Computed values

Cs2NaAuF6 (space group I4/mmm), O dopant on a F site (O_F) (6-fold site), 1 out of 18; PBEsol; cell spin magnetic moment: 1 μ_B; max. atomic spin moment ms: 0.590 μ_B
SrWGaO5 (space group C2/c), (110) slab, 10.3 Å thick film; rMS-RPBEl (remark: doubtful: it includes the strain energy of another functional's geometry); surface energy per unit area: 0.63 J/m²
Lu2SiGeO7 (space group Cm); r2SCAN; bulk modulus B: 149 GPa
In3Ga3As2Sb4 (space group Cm), neutral In on the Sb site (In_Sb) (next to 4 In), calculated in a cell of 36 atoms; r2SCAN; average outward displacement of the defect's nearest neighbors: -0.036 Å; largest displacement of a host atom: 0.159 Å
ZrTa2Pt2Se10 (space group P3m1), neutral Pt vacancy defect (Vac_Pt) (site 1 of 2), calculated in a cell of 45 atoms; vdW-DF2; density of states within about 0.4 eV of the Fermi energy: 0.389 states/eV per atom
Sc6As3PS2 (space group C2/m), neutral S on the As site (S_As) (site 1 of 2), 36-atom supercell, referenced to the pure elements; PET-MAD-S 1.6 (machine-learned potential); formation enthalpy: -1.07 eV
Fe5Ga (space group C2/m), (100) surface, 13.8 Å film; HSE06; magnetic moment: 2.37 μB per atom
Ag2MnSnS4 (space group I-42m), Pb dopant on an Ag site (Pb_Ag), 1 out of 8; N12; computed energy gap between occupied and unoccupied states: 0.000 eV